Task: estimate the r²SCAN result for a neutral O interstitial defect (O_i) in Pt3Pd3Zn (P6_3/m, hexagonal) (pure-element reservoirs, 28-atom supercell).
Answer: formation enthalpy 0.83 eV

Q: What does HSE06 give for the (100) surface of Sn3Ge2Si (I-4m2) (8.6 Å film, hydrogen-capped) (remark: doubtful: it includes the strain energy of another functional's geometry)?
A: The γ (relative to bulk and molecular H2) is 0.347 J/m2.

Q: What does BLYP give for CuCo2Sn2 (Pmma, orthorhombic) (remark: doubtful: it includes the strain energy of another functional's geometry)?
A: The ΔHf is 0.24 eV atom⁻¹.

Task: estimate the HSEsol result for a neutral N interstitial in TiTe (P4/nmm) (32-atom cell).
Answer: DOS near EF (about ±0.4 eV) 0.449 states/eV per atom

Q: What does PBEsol give for Mn replacing Cu (Mn_Cu) in Pd5Cu2Sb (Fmmm, orthorhombic) (1 out of 8)?
A: The DOS near EF (about ±0.4 eV) is 0.517 states/eV per atom, the spin polarization ratio near the Fermi energy is 4.29 %, the M_tot per cell is 4.673 μB and the maximum local spin moment is 3.900 μB.

Task: estimate the PBEsol result for the (100) surface of Ca2ZnO3 (Cmc21) (11.2 Å film).
Answer: surface energy γ 0.83 J/m2

Task: estimate the LDA result for SnHgSe2 (R3m) (remark: without LO-TO splitting).
Answer: top zone-centre optical mode 195 cm^-1

Q: What does r²SCAN give for P replacing O (P_O) (site 1 of 3) in Ga2Al3O8 (C2/m, monoclinic) (1 out of 16)?
A: The lattice constant a is 10.76 angstrom, the lattice parameter b is 5.809 angstrom, the c lattice constant is 4.906 angstrom, the average distance from the impurity site to the 4 nearest atoms is 2.014 angstrom and the ΔV_atom/V_atom is 11.60 %.

Task: estimate the vdW-DF-C09 result for a neutral Ba self-interstitial (Ba_i) in BaAu3Si (I4mm, tetragonal) (pure-element reservoirs, 25-atom supercell) (remark: doubtful: it includes the strain energy of another functional's geometry).
Answer: formation enthalpy 1.79 eV

Q: What does PBEsol give for the neutral Pd vacancy (V_Pd) (site 2 of 3) in Ba2Pd4ZnIn3 (C222, orthorhombic) (supercell of 30 atoms)?
A: The DOS near EF (about ±0.4 eV) is 0.532 states/eV per atom.

Q: What does r2SCAN+rVV10 give for ordered W3Se0.5S1.5 (Amm2, orthorhombic)?
A: The DOS near EF (about ±0.4 eV) is 0.690 states/eV per atom and the W3S2–W3Se2 mixing energy (I4/mmm endmembers as reference) is 8.462 meV per atom.

Task: estimate the HISS result for Fr2ThI6(10-10) surface (P-3m1, trigonal) (14.5 Å thick).
Answer: calculated energy band gap 4.47 eV

Task: estimate the LDA result for Rh2Cu2Zn3(0001) surface (R-3m, rhombohedral) (18.1 Å thick).
Answer: DOS near EF (about ±0.2 eV) 0.505 states/eV per atom

Task: estimate the r2SCAN+SOC result for Ge replacing Al (Ge_Al) in CaAl2Te4 (Cccm, orthorhombic) (1 out of 12) (remark: doubtful: it includes the strain energy of another functional's geometry).
Answer: substitution energy E_sub 1.82 eV

Q: What does r2SCAN+D3(BJ)-ATM give for Ca5Pd4Ag (P4/mmm, tetragonal)?
A: The DOS near EF (about ±0.2 eV) is 0.316 states/eV per atom.

Task: estimate the PET-MAD-S 1.6 (machine-learned potential) result for V4Rh(001) surface (C2/m, monoclinic) (7.9 Å thick).
Answer: surface energy γ 2.84 J/m2

Q: What does PBEsol give for ordered Cd0.5Zn0.5S (I-42d, tetragonal)?
A: The ΔHf is -0.71 eV atom⁻¹.

Task: estimate the r2SCAN+SOC result for a neutral Cu antisite on the Au site (Cu_Au) (next to 2 Cu and 6 Sn) in Au2CuSn3 (P312, trigonal) (pure-element reservoirs, 36-atom supercell) (remark: doubtful: it includes the strain energy of another functional's geometry).
Answer: formation enthalpy 0.37 eV

Q: What does r²SCAN give for TaW4 (I4/m, tetragonal)?
A: The lattice constant a is 7.139 angstrom, the c lattice constant is 3.187 angstrom, the ρ is 18.74 g/cm^3, the avg. NN distance rNN is 2.753 angstrom and the minimum interatomic distance is 2.745 angstrom.

Q: What does r²SCAN give for a sheet of WTe2?
A: The calculated energy band gap is 1.11 eV.

Task: estimate the PBEsol+SOC result for zircon GdVO4.
Answer: maximum local spin moment 6.743 μB and magnitude of the largest atomic orbital magnetic moment 0.013 μB

Task: estimate the LDA result for Fe replacing Al (Fe_Al) (11-fold site) in Cu2Al3 (P-3m1, trigonal) (1 out of 18).
Answer: DOS near EF (about ±0.4 eV) 0.312 states/eV per atom, spin polarization ratio near the Fermi energy -20.78 %, M_tot per cell 1.683 μB and maximum local spin moment 1.816 μB

Q: What does r2SCAN+rVV10 give for a neutral Cr vacancy (next to 2 Cr and 10 Ni) in Cr3Ni5 (Cmmm) (32-atom cell)?
A: The DOS near EF (about ±0.4 eV) is 1.045 states/eV per atom, the spin polarization ratio near the Fermi energy is 39.73 %, the M_tot per cell is 34.73 μB and the maximum local spin moment is 2.616 μB.

Q: What does BLYP give for Hf2SnSb3 (P-4m2, tetragonal)?
A: The DOS near EF (about ±0.4 eV) is 0.358 states/eV per atom.

Task: estimate the PBEsol result for Nb2W8Mo(001) surface (C2/m, monoclinic) (20.5 Å thick).
Answer: surface energy γ 3.82 J/m2

Task: estimate the LDA result for Cl replacing Se (Cl_Se) (6-fold site) in YSc6Se8 (I4/mmm, tetragonal) (1 out of 16).
Answer: DOS near EF (about ±0.4 eV) 0.472 states/eV per atom

Q: What does PBEsol+D3 give for the neutral Ga vacancy (V_Ga) (next to 3 P and 1 Sb) in ordered GaP0.8Sb0.2 (I-4, tetragonal) (pure-element reservoirs, 30-atom supercell) (remark: doubtful: it includes the strain energy of another functional's geometry)?
A: The formation enthalpy is 3.41 eV.

Q: What does r²SCAN give for BaCaSnSb2 (C2, monoclinic) (remark: doubtful: it includes the strain energy of another functional's geometry)?
A: The Ba2SnSb2–Ca2SnSb2 mixing energy (Immm endmembers as reference) is 41.40 meV per atom.

Task: estimate the HSE06 result for the (001) surface of ScFe4P2 (P42/mnm) (5.3 Å film).
Answer: net magnetic moment μ 1.58 μB per atom

Q: What does DD-r2SCANH give for W replacing Ti (W_Ti) in tetragonal Mg2TiO4 (1 out of 4)?
A: The calculated largest eigenvalue gap in the neighborhood of the Fermi level is 3.284 eV, the calculated HOMO-LUMO energy gap ΔEHL is 2.598 eV, the M_tot per cell is 2 μB and the maximum local spin moment is 1.433 μB.

Task: estimate the PBEsol result for Sr2NiO4 (I4/mmm).
Answer: average volume per atom 12.6 Å³ per atom

Q: What does HSE06 give for a (0001)-cut slab of Ni2Sn3 (thickness ≈ 11 Å, Pd substituted for the outermost Ni)?
A: The calculated energy band gap is 0.00 eV.